Computed values

r2SCAN with HSE06 band edges gives N on Se's site in BaCuSeF in P4/nmm (in the growth that favours it most) a formation energy (E_F = E_g/2) of 3.64 eV.
r2SCAN with HSE06 band edges gives La(Ca) in lakargiite (CaZrO3) (in the growth regime where the defect forms most readily) (remark: further charges may be stable) a formation energy (E_F = E_g/2) of -1.78 eV.
r2SCAN with HSE06 band edges gives V(Na) in sodium cadmium uranium nitride (Na4CdU3N8) in R-3m, #166 (Wyckoff position 9e at (0.5, 0, 0), chemical potentials fixed by the host's decomposition products) a formation energy (E_F = E_g/2) of 1.44 eV.
r2SCAN with HSE06 band edges gives Cl(i) in Sm(SeO3)Cl in Pnma, #62 (Δμ from equilibrium with the host's decomposition products) (remark: further charges may be stable) a formation energy (E_F = E_g/2) of 0.96 eV.
r2SCAN with HSE06 band edges predicts that Nb on Zr's site in CuInZrSe3 in Cmcm (in the growth that favours it most) has a formation energy (E_F = E_g/2) of 0.70 eV.
r2SCAN+rVV10 with HSE06 band edges gives V(P) in In4AsP3 in Amm2, #38 (4d (0, 0.25, 0.62), growth limit minimizing the defect's ΔH_f) (remark: further charges may be stable) a formation energy (E_F = E_g/2) of 1.75 eV.
r2SCAN with HSE06 band edges predicts that H(i) in Li2CN2 in I4/mmm, #139 (in the growth regime where the defect forms most readily) has a formation energy (E_F = E_g/2) of 2.41 eV.
r2SCAN with HSE06 band edges gives P(Si) in AgCuCdSiSe4 in I-4, #82 (in the growth regime where the defect forms most readily) a formation energy (E_F = E_g/2) of 1.45 eV.
r2SCAN with HSE06 band edges gives Al(i) in 2H delafossite CuAlO2 (in the growth regime where the defect forms most readily) a formation energy (E_F = E_g/2) of 9.10 eV.
r2SCAN+rVV10 with HSE06 band edges predicts that P(Si) in SiSe2 in I4/mcm, #140 (in the growth regime where the defect forms most readily) has a formation energy (E_F = E_g/2) of 0.96 eV.
r2SCAN with HSE06 band edges gives N vacancy in InGa7N8 in Cm (site 2a at 0.69 0 0.0, in equilibrium with the phases into which the crystal would decompose) (remark: further charges may be stable) a formation energy (E_F = E_g/2) of 2.45 eV.
r2SCAN with HSE06 band edges gives V(O) in ZrP2O7 in Pnnm, #58 (Wyckoff position 8h (0.2, 0.93, 0.27), at the chemical potential limit most favourable to the defect) (remark: further charges may be stable; The perfect crystal gains by a distortion that a defect or a carrier set off in another calculation, so it is probably unstable at 0 K, and these numbers are for the undistorted form) a formation energy (E_F = E_g/2) of 1.40 eV.
r2SCAN with HSE06 band edges gives V(Sr) in SrMgB2O5 in P21/c, #14 (in the growth regime where the defect forms most readily) (remark: further charges may be stable) a formation energy (E_F = E_g/2) of 1.14 eV.
r2SCAN with HSE06 band edges gives Cr on Y's site in RbYO2 in R-3m (in the growth that favours it most) a formation energy (E_F = E_g/2) of 1.16 eV.
r2SCAN with HSE06 band edges gives N on O's site in NaCaSiO3(OH) in P21 (site 2a at 0.29 0.69 0.29, in the growth that favours it most) a formation energy (E_F = E_g/2) of 3.21 eV.
r2SCAN+rVV10 with HSE06 band edges predicts that H(i) in wurtzite MgTe in P63mc, #186 (in the growth regime where the defect forms most readily) has a formation energy (E_F = E_g/2) of 1.88 eV.
r2SCAN with HSE06 band edges gives V(Si) in Ho2Si4CN6 in P21/c, #14 (4e site at (0.18, 0.23, 0.66), most favorable growth conditions for the defect) (remark: further charges may be stable) a formation energy (E_F = E_g/2) of 6.64 eV.
r2SCAN with HSE06 band edges gives Cu(i) in chalcopyrite CuGaS2 (in the growth regime where the defect forms most readily) (remark: further charges may be stable) a formation energy (E_F = E_g/2) of 1.78 eV.
r2SCAN with HSE06 band edges predicts that La on Ca's site in Ca11Al14O32 in C2 (site 4c at 0.13 0.36 0.39, in the growth that favours it most) (remark: further charges may be stable) has a formation energy (E_F = E_g/2) of -1.20 eV.
r2SCAN with HSE06 band edges gives La on Ca's site in PbSb2O6-type CaSb2O6 in P-31m (in the growth that favours it most) (remark: further charges may be stable) a formation energy (E_F = E_g/2) of -1.09 eV.
r2SCAN with HSE06 band edges predicts that Si(Sb) in Li3Zn2SbO6 in C2/m, #12 (in the growth regime where the defect forms most readily) (remark: further charges may be stable) has a formation energy (E_F = E_g/2) of 1.74 eV.
r2SCAN with HSE06 band edges predicts that Si(Ga) in CdGaPS in R3m, #160 (in the growth regime where the defect forms most readily) has a formation energy (E_F = E_g/2) of 0.02 eV.
r2SCAN with HSE06 band edges predicts that V(Os) in OsSbSe in P21/c, #14 (in the growth regime where the defect forms most readily) (remark: further charges may be stable) has a formation energy (E_F = E_g/2) of 2.14 eV.
r2SCAN with HSE06 band edges predicts that V(Mg) in sodium magnesium nickel hydride (Na2Mg2NiH6) in Pnma, #62 (Δμ from equilibrium with the host's decomposition products) (remark: further charges may be stable) has a formation energy (E_F = E_g/2) of 1.68 eV.